Simulation summary

Compound  Symmetry  Case  Functional  Remark  Result  lab value
W (833) surface  Im3̄m  non-reconstructed, misoriented from the (211) plane  RPBE on rescaled PBEsol geometries  not checked against measurements  surface energy 3.48 J/m2  W (Im-3m): mean surface energy = 2.9 J/m²
Pbcn TiO₂ (110) slab model (α-PbO₂ prototype, 4 cation layers, no substrate)  -  indexing cell 4.5 Å × 5.5 Å × 4.9 Å, H₂O uptake of 3 per 35 Å² per side  LDA on r2SCAN+rVV10 geometries  the same calculation in r2SCAN+rVV10 missed its lab check  surface energy (mean of both faces, relative to the crystal and free H2O at 0 K) -0.74 J/m2; energy change from the bare film (per H2O taken up, negative if favorable) -1.398 eV  -
isolated slab with 8 metal-atom layers built from bulk P21/c Hf₀.₅Zr₀.₅O₂ in the (110) orientation  -  Hf and Zr on alternating planes, each surface covered with 3 HF per 38 Å² cell  one-shot HSE06 on r2SCAN+rVV10 orbitals and geometries  not checked against measurements  surface energy (mean of both faces, relative to the crystal and free HF at 0 K) -0.86 J/m2; energy relative to the bulk monoclinic (P21/c) phase and free HF at 0 K -257.1 meV per cation; energy of the crystal that it was cut from relative to the bulk monoclinic (P21/c) phase 0.1 meV per cation; energy change from the bare film (per HF taken up, negative if favorable) -1.833 eV  -
Ni  Fm3̄m  (7 1̄ 1) face, non-reconstructed, misoriented from the (100) plane  PBEsol  not checked against measurements  surface energy 2.73 J/m2  -
free-standing θ-Al₂O₃(001) slab (C2/m) with 3 cation layers  -  indexed with a = 11.8 Å, b = 2.9 Å, c = 5.6 Å, no adsorbates  PBEsol on r2SCAN+rVV10 geometries  not checked against measurements; it may have no barrier to the lower form; only metastable  surface energy (mean of both faces) 1.94 J/m2; energy relative to the bulk α (corundum, R-3c) phase 785.3 meV per cation; magnitude of the difference between its faces' vacuum levels 0.59 eV  -
slab model of the orthorhombic Pbcn HfO₂ (100) surface (free-standing, 5 cation layers)  -  indexed with a = 4.9 Å, b = 5.7 Å, c = 5.2 Å, no adsorbates  PBEsol on r2SCAN+rVV10 geometries  not checked against measurements; it may have no barrier to the lower form; only metastable  surface energy (mean of both faces) 1.93 J/m2; energy relative to the bulk monoclinic (P21/c) phase 849.1 meV per cation; magnitude of the difference between its faces' vacuum levels 0.00 eV  -
a free-standing (110) film of 2 cation layers cut from rutile (P42/mnm) SnO2  -  bare  one-shot HSE06 on r2SCAN+rVV10 orbitals and geometries  not checked against measurements  surface energy (mean of both faces) 1.09 J/m2; energy relative to the bulk rutile (P42/mnm) phase 728.9 meV per cation  -
isolated slab with 8 metal-atom layers built from bulk P42/nmc ZrO₂ in the (100) orientation  -  Miller indices refer to a 3.6 × 3.6 × 5.2 Å cell, 2×1 supercell, clean surfaces  r2SCAN on r2SCAN+rVV10 geometries  not checked against measurements; it may have no barrier to the lower form; only metastable  surface energy (mean of both faces) 1.67 J/m2; energy relative to the bulk monoclinic (P21/c) phase 566.5 meV per cation; magnitude of the difference between its faces' vacuum levels 1.35 eV  -
Pt  Fm-3m  (331) surface, unreconstructed, vicinal to (111)  PBEsol  not checked against measurements  surface energy 2.11 J/m2  Pt (Fm-3m): mean surface energy = 2.28 J/m² (at the melting point)
Pbcn GeO₂ (001) slab model (α-PbO₂ prototype, 8 cation layers, no substrate)  -  indexed with a = 4.3 Å, b = 5.3 Å, c = 4.8 Å, no adsorbates  r2SCAN on r2SCAN+rVV10 geometries  not checked against measurements  surface energy (mean of both faces) 1.42 J/m2; energy relative to the bulk rutile (P42/mnm) phase 363.1 meV per cation  -
cubic ZnO (100) slab model (rock salt, Fm-3m, 8 cation layers, no substrate)  -  2×2 surface unit cell, area 36 Å², H₂O adsorbed on both sides, 2 on each  r2SCAN on r2SCAN+rVV10 geometries  the same calculation in r2SCAN+rVV10 missed its lab check  surface energy (mean of both faces, relative to the crystal and free H2O at 0 K) 0.23 J/m2; energy change from the bare film (per H2O taken up, negative if favorable) -0.666 eV  -